{"formula": "the reaction Ti(N(CH3)2)2(C2H4)Cl* → Ti(N(CH3)2)2Cl* + C2H4* on Al-terminated Al3Ti(110)", "xc": "RPBE//rev-vdW-DF2", "remark": "DFT didn't follow the whole path", "reaction barrier measured from the adsorbed reactant [eV]": 0.55}
{"formula": "elementary step CH3CH* + * → CH3C* + H* on NbSi2(10-12) with Si termination", "xc": "RPBE//rev-vdW-DF2", "reaction barrier measured from the adsorbed reactant [eV]": 0.57}
{"formula": "reaction RhO(cod)* → RhO* + cod* on Rh(211)", "case": "cod: 1,5-cyclooctadiene", "xc": "rev-vdW-DF2", "remark": "this method missed its lab check", "reaction barrier measured from the adsorbed reactant [eV]": 0.64}
{"formula": "formation of Cl* and H* from HCl* on a γ-TiAl(110) slab terminated by its Al layer", "xc": "optB88-vdW//rev-vdW-DF2", "remark": "the same calculation in rev-vdW-DF2 missed its lab check", "reaction barrier measured from the adsorbed reactant [eV]": 0.09, "transition-state energy relative to the gas-phase reactant [eV]": -0.19}
{"formula": "dissociation of adsorbed SiFI2 into adsorbed SiFI and I on Si/Ti-terminated C54 TiSi2(131) (a < b < c setting)", "xc": "rev-vdW-DF2", "remark": "this method missed its lab check; the barrier may be far too high, as the path may not begin at the reactant's lowest pose", "reaction barrier measured from the adsorbed reactant [eV]": 0.30}
{"formula": "the reaction CCHCO* → CHC* + CO* on Ir(211)", "xc": "r2SCAN+rVV10//rev-vdW-DF2", "remark": "the same calculation in rev-vdW-DF2 missed its lab check", "reaction barrier measured from the adsorbed reactant [eV]": 0.37}
{"formula": "the reaction CCCCC* → CCC* + C2* on Al-terminated θ-CuAl2(001)", "xc": "RPBE//rev-vdW-DF2", "remark": "the surface itself rearranges", "reaction barrier measured from the adsorbed reactant [eV]": 1.66}
{"formula": "the reaction Rh(CH3C(O)CHC(CH2)O)(CO)2* → Rh(CO)2* + CH3C(O)CHC(CH2)O* on Si-terminated MnP-type RhSi(011) (axes b < a < c)", "xc": "rev-vdW-DF2", "remark": "this method missed its lab check; only an estimate, as no saddle converged", "reaction barrier measured from the adsorbed reactant [eV]": 0.07}
{"formula": "the reaction MoO2(CH3)I* → MoO2I* + CH3* on Mo(110)", "xc": "optB88-vdW//rev-vdW-DF2", "remark": "the same calculation in rev-vdW-DF2 missed its lab check; the barrier may be too low, as DFT didn't follow the whole path", "reaction barrier measured from the adsorbed reactant [eV]": 0.31}
{"formula": "CH3C(C)CH* → CH3CCH* + C* on Al/Sc-terminated Al3Sc(111)", "xc": "RPBE//rev-vdW-DF2", "reaction barrier measured from the adsorbed reactant [eV]": 1.67}
{"formula": "transfer of one fluorine atom from adsorbed Al(N(CH3)2)F2 to the Al/Rh-terminated RhAl(110) surface leaving adsorbed Al(N(CH3)2)F", "xc": "rev-vdW-DF2", "remark": "this method missed its lab check", "reaction barrier measured from the adsorbed reactant [eV]": 0.78, "transition-state energy relative to the gas-phase reactant [eV]": -1.64}
{"formula": "reaction Ru(Me-amd)2(CO)2* → Ru(CH3NC(CH3)NCH2)(Me-amd)(CO)2* + H* on Ru(0001) precovered with 5.0 H per nm²", "case": "1.59 nm² cell, Me-amd: N,N'-dimethylacetamidinate", "xc": "RPBE//rev-vdW-DF2", "remark": "the search may have missed a lower arrangement of the layer", "reaction barrier measured from the adsorbed reactant [eV]": 0.69, "transition-state energy relative to the gas-phase reactant [eV]": 0.60, "change in apparent activation energy relative to the clean surface, both measured from the gas phase [eV]": 0.12}
{"formula": "the reaction NH2* → NH* + H* on Al/Ir-terminated IrAl(110)", "xc": "RPBE//rev-vdW-DF2", "reaction barrier measured from the adsorbed reactant [eV]": 1.10}
{"formula": "elementary step SiHI* + * → SiI* + H* on TaSi2(10-12) with Si termination", "xc": "optB88-vdW//rev-vdW-DF2", "remark": "the same calculation in rev-vdW-DF2 missed its lab check", "reaction barrier measured from the adsorbed reactant [eV]": 0.03}
{"formula": "decomposition of chemisorbed or physisorbed SiF3N(CH3)2 to surface-bound SiF2N(CH3)2 and F on Ni/Si-terminated NiSi(111)", "xc": "RPBE//rev-vdW-DF2", "remark": "the saddle is mainly another motion than the bond's breaking; the reactant is unbound in this method, so this means little", "reaction barrier measured from the adsorbed reactant [eV]": 0.69}
{"formula": "reaction Pt(CH3C(O)CHC(CH2)O)(acac)* → Pt(acac)* + CH3C(O)CHC(CH2)O* on Si-terminated PtSi(011) (axes b < a < c)", "case": "acac: acetylacetonate", "xc": "r2SCAN+rVV10//rev-vdW-DF2", "remark": "the same calculation in rev-vdW-DF2 missed its lab check; the barrier may be far too high, as the path may not begin at the reactant's lowest pose", "reaction barrier measured from the adsorbed reactant [eV]": 0.52}